1. W2Sb4O13 [P1]: r2SCANh computed least direct gap 2.66 eV, density 6.94 g/cm³, energy above competing phases 86 meV/atom
2. BiHg2K12Te5 [R-3m]: r2SCAN+rVV10 energy of formation -1.0 eV/atom
3. Al4Ni3O9 [C2/m]: r2SCAN computed least direct gap 0.74 eV
4. Pt6Si [P4/mmm]: r2SCAN+rVV10 volume 15 Å³/atom
5. Os6Y2Ba2NaSi6 [I4/mmm]: r2SCAN net moment 0.0 μB/atom
6. Bi2Hf [I4/mmm]: r2SCAN+rVV10 net moment 0.0 μB/atom
7. IrScBi12Y2O24 [R-3]: r2SCAN bulk modulus 68 GPa
8. AlZrPt2 [P63/mmc]: PBEsol volume 17 Å³/atom
9. Ti2OsO6 [P42/mnm]: r2SCAN density 6.66 g/cm³, energy above competing phases 49 meV/atom, cohesive energy 6.36 eV/atom
10. Ni5Cu12O [P-4m2]: r2SCAN (remark: the magnetic order is undecided) largest atomic moment 0.94 μB, magnetisation 0.22 T, size of the spin polarisation at Fermi level 49 %, lead of parallel spins over the best other order 2 meV per magnetic atom
11. Mn15TlS15Cl [R3m]: HSE06 largest atomic moment 4.46 μB, magnetisation 0.10 T, lead of parallel spins over the best other order -59 meV per magnetic atom
12. Ti2Sb3S4 [P-1]: r2SCAN+D4 shear modulus 12 GPa, Young's modulus 31 GPa
13. chalcopyrite SnBeAs2 [I-42d]: HSE06 computed least direct gap 1.51 eV, computed band gap with spin-orbit coupling 1.19 eV
14. SnNa2Cs2Si11As10P2 [P1]: r2SCAN shear modulus 13 GPa, Young's modulus 34 GPa
15. Zr2GeO6 [P2/c]: r2SCAN bulk modulus 192 GPa
16. MnMo2O4 [Fd-3m]: r2SCAN+U energy of formation -2.0 eV/atom